Simulation summary

| Compound | Space group | System | Theory | Remark | Surface formation energy [J/m^2] |
|---|---|---|---|---|---|
| TaNiGa (10-10) | P-62m, hexagonal | 10.9 Å thick | PBEsol | - | 2.76 |
| Ag2GaAl4 (11-20) | R-3m, rhombohedral | 7.5 Å thick | HSE06 | doubtful: it includes the strain energy of another functional's geometry | 0.82 |